Simulation summary

Formula & Space group & System & Theory & Remark & Result \\
\hline
Ba2PbBr3I3 & P-62m & - & r2SCAN meta-GGA & doubtful: the cell and its end members may not have kept one structure & formation energy referenced to the P-62m phases of BaBrI and PbBrI 11.30 meV atom⁻¹ \\
Sn8Si7C & Cm & lead substitutional on tin (site 2 of 8), 1 in 24 & GGA-PBEsol & - & substitution energy E_sub 0.71 eV \\
scheelite-type LuVO4(101) slab & - & 9.0 Å film & r2SCAN meta-GGA & - & CBM depth below vacuum 3.10 eV \\
Sr2IrO3 & Immm & - & r²SCAN+D3(BJ) & - & average volume per atom 14.9 Å³ per atom \\
Cd4Zn2Se3STe2 & Cm & - & Stillinger-Weber (force field) & - & average volume per atom 27.2 Å³ per atom \\
La2Pt5Zn5 & Pmmm & neutral vacant zinc site (next to 4 Pt and 4 Zn), 24-atom cell, from the pure elements & GGA-PBEsol & - & defect formation enthalpy ΔH_f 1.45 eV \\
Ir8Rh & - & (100)-oriented slab, about 8 Å thick ({110} on the underlying cubic axes), with Au for the outermost Ir & GGA-PBEsol & - & mean distance to the closest neighbouring atom 2.673 Å; separation of the outermost nuclei along the surface normal 7.047 Å; nearest-neighbor distance between a substituted site and the rest of the film 2.778 Å \\
TaAg3Pt & Cm & - & r2SCAN meta-GGA & - & density 13.89 g/cc; mean distance to the closest neighbouring atom 2.732 Å; unit-cell parameter a 8.908 Å; unit-cell parameter b 3.901 Å; unit-cell edge length c 6.520 Å; β (conventional cell) 132.4 ° \\
Ga2Te5 & I4/m & In substituting for Ga, 1 in 8 & PET-OMat-S (machine-learned potential) & - & substitution energy E_sub 0.08 eV \\
Ag2Al & C2/c & (100) surface, 10.6 Å film & r2SCAN meta-GGA & - & surface energy γ 1.07 J/m² \\
In2AlGa5P6Sb2 & Pm & - & r2SCAN meta-GGA & - & average volume per atom 23.7 Å³ per atom \\
Rb2AgCl7 & C2/m & neutral vacant chlorine site (next to 2 Cl), 40-atom cell & GGA-PBEsol & - & calculated electronic gap between occupied and empty levels 0.050 eV \\
LaPdSi(110) slab & I4_1md & 12.0 Å film & DFT-LDA & - & density of electronic states g(E) within roughly 0.2 eV on either side of the Fermi level 0.582 states/eV per atom \\
La2GeI2 & R-3m & sheet, 2 layers & PBEsol+D3(BJ) & - & E_vac − E_VBM 4.74 eV \\
Hg3Zn2Te5(010) slab & Imm2 & 11.2 Å film & GGA-PBEsol & - & E_vac − E_VBM 4.95 eV \\
ScAl5N6 & P31m & (10-10) surface, 4.8 Å film & DFT-LDA & doubtful: it includes the strain energy of another functional's geometry & surface energy γ 2.70 J/m² \\
CaPb7Se8 & P4/mmm & far pair & revTPSS & doubtful: it includes the strain energy of another functional's geometry & pair interaction energy E_int (negative values indicate attraction) -0.037 eV \\
V2Pd3(001) slab & Cmcm & 8.7 Å film & GGA-PBEsol & - & surface energy γ 1.95 J/m² \\
TaW2Mo(110) slab & F-43m & 6.7 Å film & HLE17 & - & E_vac − E_F 5.18 eV \\
Sc3AlO6 & Cmc21 & - & DD-r²SCANH & - & calculated largest spacing between adjacent energy levels near the Fermi level 7.054 eV; calculated electronic gap between occupied and empty levels 7.054 eV \\
GdAuSn & P63mc & - & r2SCAN meta-GGA & - & average volume per atom 23.9 Å³ per atom \\
Ba2MgAu & - & (110)-oriented slab, about 8 Å thick (on the ordered crystal's own axes), with Cu for the outermost Au & HSE03 & - & calculated band gap 0.00 eV \\
Zr3Ta2Ti3Si8 & Pm & neutral vacant titanium site (site 3 of 3), 32-atom cell & r²SCAN+SOC & - & density of electronic states g(E) within roughly 0.4 eV on either side of the Fermi level 0.410 states/eV per atom \\
PdBr2 & P4_2/mnm & selenium substitutional on bromine, 25% Se & DFT-LDA & - & density of electronic states g(E) within roughly 0.4 eV on either side of the Fermi level 0.617 states/eV per atom \\
double perovskite Sr2AlTaO6 & Fm-3m & - & MVS & - & calculated largest spacing between adjacent energy levels near the Fermi level 4.393 eV; calculated electronic gap between occupied and empty levels 4.393 eV \\
Ni2Cu13(001) slab & P-1 & 13.9 Å film & HSE06 hybrid DFT & - & density of electronic states g(E) within roughly 0.2 eV on either side of the Fermi level 0.274 states/eV per atom \\
In2GeSTe2 & P3m1 & - & r²SCAN+SOC & - & density of electronic states g(E) within roughly 0.4 eV on either side of the Fermi level 0.291 states/eV per atom \\
In5Ga2Sn4 & C2/m & neutral vacant gallium site, 33-atom cell, from the pure elements & r²SCAN+D3(BJ)-ATM & - & defect formation enthalpy ΔH_f 0.07 eV \\
In2Al(001) slab & C2/c & 13.3 Å film & r2SCAN meta-GGA & - & calculated band gap 0.00 eV \\
Bi2OS2 & P4/nmm & phosphorus substitutional on sulfur (1-fold site), 25% P & rVV10 & - & unit-cell parameter a 3.988 Å; unit-cell edge length c 14.55 Å; average distance from the dopant site to its nearest neighbor 2.644 Å; lattice volume change on a per-atom basis 1.695 % \\
B5N4P & I-4 & (100) surface, 9.0 Å film & PET-OMAD-S (machine-learned potential) & - & surface energy γ 3.03 J/m² \\
Cs5KS6 & Amm2 & - & PBEsol+D3 & doubtful: it includes the strain energy of another functional's geometry & ΔH_f -1.08 eV atom⁻¹ \\